DFT results

Task: estimate the r2SCAN+rVV10 result for a shorted MIM capacitor with a wurtzite Al0.67Sc0.33N(0001) dielectric and Pd(001) electrodes (8 cation planes thick, ordered alloy with zigzag chains of the rarer cation, fcc Pd strained to fit the film, abrupt single-domain model, at the interface that the polarization points toward) (remark: not checked against measurements; the electrode is strained by up to 6.7%; an electrode reconstructed).
Answer: areal density of contacts from the film's Sc to the electrode's Pd 15.7 per nm², shortest length of contacts from the film's Sc to the electrode's Pd 2.61 Å and mean length of contacts from the film's Sc to the electrode's Pd 3.02 Å